Computed values

LuNi₄Sn (#216), r2SCAN structure
functional: LAK
areal ballistic conductance for transport normal to the (001) plane: 0.467 ×10¹⁵ S/m²
areal ballistic conductance for transport normal to the (110) plane: 0.495 ×10¹⁵ S/m²
areal ballistic conductance for transport normal to the (111) plane: 0.505 ×10¹⁵ S/m²

B2 ZrRu (Pm-3m), r2SCAN structure
functional: HSE06
areal ballistic conductance for transport normal to the (001) plane: 0.388 ×10¹⁵ S/m²
areal ballistic conductance for transport normal to the (110) plane: 0.383 ×10¹⁵ S/m²
areal ballistic conductance for transport normal to the (111) plane: 0.383 ×10¹⁵ S/m²

CaPtSn (Pnma), r2SCAN structure, axes b < a < c
functional: HSE06
areal ballistic conductance for transport normal to the (001) plane: 0.375 ×10¹⁵ S/m²
areal ballistic conductance for transport normal to the (100) plane: 0.261 ×10¹⁵ S/m²
areal ballistic conductance for transport normal to the (010) plane: 0.397 ×10¹⁵ S/m²
areal ballistic conductance for transport normal to the (110) plane: 0.363 ×10¹⁵ S/m²
areal ballistic conductance for transport normal to the (101) plane: 0.344 ×10¹⁵ S/m²
areal ballistic conductance for transport normal to the (011) plane: 0.412 ×10¹⁵ S/m²

Sc₂Os₅B₄ (#55), r2SCAN structure, axes c < a < b
functional: r²SCAN+SOC
areal ballistic conductance for transport normal to the (001) plane: 0.145 ×10¹⁵ S/m²
areal ballistic conductance for transport normal to the (100) plane: 0.0966 ×10¹⁵ S/m²
areal ballistic conductance for transport normal to the (010) plane: 0.160 ×10¹⁵ S/m²
areal ballistic conductance for transport normal to the (110) plane: 0.128 ×10¹⁵ S/m²
areal ballistic conductance for transport normal to the (101) plane: 0.140 ×10¹⁵ S/m²
areal ballistic conductance for transport normal to the (011) plane: 0.148 ×10¹⁵ S/m²

Li2CuSn2 (I41/amd), r2SCAN structure
functional: LAK
areal ballistic conductance for transport normal to the (001) plane: 0.392 ×10¹⁵ S/m²
areal ballistic conductance for transport normal to the (100) plane: 0.460 ×10¹⁵ S/m²
areal ballistic conductance for transport normal to the (110) plane: 0.463 ×10¹⁵ S/m²
areal ballistic conductance for transport normal to the (101) plane: 0.461 ×10¹⁵ S/m²
areal ballistic conductance for transport normal to the (111) plane: 0.463 ×10¹⁵ S/m²

Lu₃Ru₂Ge₃ (#63), r2SCAN structure, axes a < b < c
functional: LAK
areal ballistic conductance for transport normal to the (111) plane: 0.289 ×10¹⁵ S/m²

NbPdSi (Pnma), r2SCAN structure, axes b < a < c
functional: LAK
areal ballistic conductance for transport normal to the (001) plane: 0.418 ×10¹⁵ S/m²
areal ballistic conductance for transport normal to the (100) plane: 0.410 ×10¹⁵ S/m²
areal ballistic conductance for transport normal to the (010) plane: 0.384 ×10¹⁵ S/m²
areal ballistic conductance for transport normal to the (110) plane: 0.381 ×10¹⁵ S/m²
areal ballistic conductance for transport normal to the (101) plane: 0.419 ×10¹⁵ S/m²
areal ballistic conductance for transport normal to the (011) plane: 0.383 ×10¹⁵ S/m²

CaPtCd (#62), r2SCAN structure, axes b < a < c
functional: LAK
areal ballistic conductance for transport normal to the (001) plane: 0.429 ×10¹⁵ S/m²
areal ballistic conductance for transport normal to the (100) plane: 0.382 ×10¹⁵ S/m²
areal ballistic conductance for transport normal to the (010) plane: 0.396 ×10¹⁵ S/m²
areal ballistic conductance for transport normal to the (110) plane: 0.425 ×10¹⁵ S/m²
areal ballistic conductance for transport normal to the (101) plane: 0.394 ×10¹⁵ S/m²
areal ballistic conductance for transport normal to the (011) plane: 0.425 ×10¹⁵ S/m²